First-principles data

Task: estimate the LAK on r2SCAN geometries result for an O atom (bonded to 2 In and 2 Ga at 1.83 to 2.46 Å) in low-density a-InGaZnO$_{4}$ model with ρ = 5.53 g·cm⁻³ (melt-quench model no. 2, without defects) (remark: such values missed their lab check; a learned potential made the glass).
Answer: ¹⁷O C_Q 3.41 MHz